formula, symmetry, system, functional, ΔE_ads(OH) at the r²SCAN level [eV]
orthorhombic CoRuO4, Cmmm, "(100) slab, slab: large", r²SCAN, 0.90